Computed values

H2O/Ru(0001) precovered with p-cymene at a density of 0.6 nm⁻², 1.59 nm² cell, cymene: p-cymene / rev-vdW-DF2 / Bader charge on the adsorbate (net): 0.00 e / work function change upon adsorption, ΔΦ: -0.18 eV / top harmonic vibrational frequency of the adsorbed species: 3564 cm^-1
atomic H adsorbed on Al-terminated θ-CuAl2(001) precovered with 10.9 H per nm², 1.83 nm² cell / rev-vdW-DF2 / Bader charge on the adsorbate (net): -0.66 e / work function change upon adsorption, ΔΦ: 0.10 eV / top harmonic vibrational frequency of the adsorbed species: 1788 cm^-1
HCOOH on C6H6-precovered Mo(110) (1.7 C6H6/nm²), 1.75 nm² cell / rev-vdW-DF2 / Bader charge on the adsorbate (net): -1.05 e / work function change upon adsorption, ΔΦ: -0.12 eV / top harmonic vibrational frequency of the adsorbed species: 3473 cm^-1
MoI4 adsorbed on the Mo-precovered (19.4 nm⁻²), Si-terminated (112) surface of tetragonal MoSi2, 1.24 nm² cell / rev-vdW-DF2 (remark: the surface itself rearranges; the layer rearranges into a lower form than its reference; an adsorbed state may be short-lived; it may split as it lands) / Bader charge on the adsorbate (net): -1.24 e / work function change upon adsorption, ΔΦ: 0.02 eV / top harmonic vibrational frequency of the adsorbed species: 173 cm^-1
CH2NC(CH3)NCH adsorbed on RuAl(110) exposing both Al and Ru atoms / rev-vdW-DF2 (remark: some starts fell apart, so it may be short-lived) / Bader charge on the adsorbate (net): -1.33 e / ΔΦ upon adsorption (1 adsorbate per 1.01 nm²): -0.85 eV / top harmonic vibrational frequency of the adsorbed species: 3042 cm^-1
CH4 adsorbed on Co(0001), with a full layer of H in fcc hollows, coverage 1.19 per nm², intact / r2SCAN+rVV10 / Bader charge on the adsorbate (net, positive for electron loss): -0.01 e / adsorption-induced work function change: -0.04 eV / unsigned net spin moment of the adsorbate by Hirshfeld population analysis: 0.00 μ_B
cobalt–CH3C(O)CC(CH3)O fragment on the Co/Si-terminated CoSi2(110) surface / rev-vdW-DF2 / Bader charge on the adsorbate (net): -1.61 e / ΔΦ upon adsorption (1 adsorbate per 1.21 nm²): -0.83 eV / top harmonic vibrational frequency of the adsorbed species: 3062 cm^-1
CO on Si-precovered (13.7 nm⁻²), Si-terminated NbSi2(10-12), 1.53 nm² cell / rev-vdW-DF2 (remark: the surface itself rearranges; the layer has a lower arrangement that the search missed) / Bader charge on the adsorbate (net): -2.63 e / work function change upon adsorption, ΔΦ: 0.01 eV / top harmonic vibrational frequency of the adsorbed species: 906 cm^-1
SiHCl on Rh(100) / rev-vdW-DF2 / Bader charge on the adsorbate (net): 0.47 e / ΔΦ upon adsorption (1 adsorbate per 1.16 nm²): -0.24 eV / top harmonic vibrational frequency of the adsorbed species: 2098 cm^-1
ZnEt2 adsorbed on bare monoclinic ZrO2(001), coverage 0.93 per nm², intact / r2SCAN+rVV10 (remark: the surface is metastable, as it has a lower form) / Bader charge on the adsorbate (net, positive for electron loss): 0.05 e / VL shift upon adsorption: -0.61 eV
Cl on TaSi2(10-12), Si-terminated and precovered with 5.2 Cl adatoms/nm², 1.53 nm² cell / rev-vdW-DF2 / Bader charge on the adsorbate (net): -0.73 e / work function change upon adsorption, ΔΦ: 0.19 eV / top harmonic vibrational frequency of the adsorbed species: 306 cm^-1
enol form of acetylacetone adsorbed on the clean TaC(100) surface, coverage 0.78 per nm², intact / r2SCAN+rVV10 / Bader charge on the adsorbate (net, positive for electron loss): -1.15 e / adsorption-induced work function change: -0.04 eV
clean anatase TiO2(001) with adsorbed O3, coverage 0.78 per nm², intact / r2SCAN+rVV10 (remark: the real surface's reconstruction is left out; the surface is metastable, as it has a lower form; at best metastable, as a reacted form is lower in r2SCAN+rVV10; a bond of the surface opens) / Bader charge on the adsorbate (net, positive for electron loss): -0.59 e / VL shift upon adsorption: 0.55 eV
EtSH adsorbed on fluorinated α-Al2O3(1-102), with 8.2 terminal F and 8.2 bridging F per nm², coverage 0.82 per nm², intact / r2SCAN+rVV10 (remark: the surface is metastable, as it has a lower form; a bond of the surface opens) / Bader charge on the adsorbate (net, positive for electron loss): 0.12 e / VL shift upon adsorption: -1.54 eV
SiCl3 adsorbed on Ti5Si3(0001) exposing both Si and Ti atoms / rev-vdW-DF2 (remark: the program warned about an electronic state) / Bader charge on the adsorbate (net): -0.93 e / ΔΦ upon adsorption (1 adsorbate per 1.44 nm²): 0.06 eV / top harmonic vibrational frequency of the adsorbed species: 440 cm^-1
WCl6 on Si(100)-(2×1) bearing an OH–H pair on every dimer in the same-side (non-alternating) arrangement along the row, coverage 0.85 per nm², intact / r2SCAN+rVV10 (remark: the gap nearly closes, so it's sensitive to the cell and method; the surface is metastable, as it has a lower form; at best metastable, as a reacted form is lower in r2SCAN+rVV10) / Bader charge on the adsorbate (net, positive for electron loss): -0.47 e / VL shift upon adsorption: 1.08 eV / unsigned net spin moment of the adsorbate by Hirshfeld population analysis: 0.52 μ_B
N(CH3)2-precovered (3.7 nm⁻²), Si-terminated Mo3Si(110) with adsorbed MoCl4, 1.35 nm² cell / rev-vdW-DF2 (remark: the layer rearranges into a higher form than its reference, and a lower one may exist; the search may have missed a lower arrangement of the layer) / Bader charge on the adsorbate (net): -1.07 e / work function change upon adsorption, ΔΦ: 1.10 eV / top harmonic vibrational frequency of the adsorbed species: 346 cm^-1
Cl2 on pristine hexagonal wurtzite ZnO(10-10), coverage 0.75 per nm², intact / r2SCAN+rVV10 (remark: at best metastable, as a reacted form is lower in r2SCAN+rVV10) / Bader charge on the adsorbate (net, positive for electron loss): -0.17 e / VL shift upon adsorption: 0.21 eV
pyridine adsorbed on GaAs(100)-(2×2), ending in As dimers with one H each, coverage 0.78 per nm², intact / r2SCAN+rVV10 / Bader charge on the adsorbate (net, positive for electron loss): 0.01 e / VL shift upon adsorption: -0.67 eV
acetylacetone (enol) adsorbed on a free monolayer of MoSe2, coverage 0.66 per nm², intact / r2SCAN+rVV10 / Bader charge on the adsorbate (net, positive for electron loss): -0.02 e / VL shift upon adsorption: -0.17 eV
CH3C(C)OH on Ir(100) / rev-vdW-DF2 / Bader charge on the adsorbate (net): -0.10 e / ΔΦ upon adsorption (1 adsorbate per 1.19 nm²): -0.72 eV / top harmonic vibrational frequency of the adsorbed species: 3048 cm^-1
GaN(10-10) with one NH2 on each top Ga and one H on each top N, with adsorbed CF2, coverage 1.01 per nm², intact / r2SCAN+rVV10 (remark: at best metastable, as a reacted form is lower in r2SCAN+rVV10) / Bader charge on the adsorbate (net, positive for electron loss): -0.32 e / VL shift upon adsorption: 0.61 eV
Sc(acac)3 adsorbed on Al/Sc-terminated Al3Sc(111) precovered with 3.4 C2H5 per nm², 2.03 nm² cell, acac: acetylacetonate / rev-vdW-DF2 (remark: the layer rearranges into a higher form than its reference, and a lower one may exist) / Bader charge on the adsorbate (net): -3.23 e / work function change upon adsorption, ΔΦ: -0.54 eV / top harmonic vibrational frequency of the adsorbed species: 3116 cm^-1
Ru(EtCp)2 adsorbed on hydroxylated β-Ga2O3(010), with 5.8 terminal OH and 5.8 bridging OH per nm², coverage 0.73 per nm², intact / r2SCAN+rVV10 / Bader charge on the adsorbate (net, positive for electron loss): 0.03 e / VL shift upon adsorption: -0.32 eV